* Hg3Zn3Se2S2Te2 in Cm, #8: HSE06 formation energy referenced to the Cm phases of Hg3Zn3Se4Te2 and Hg3Zn3S4Te2 -6.142 meV per atom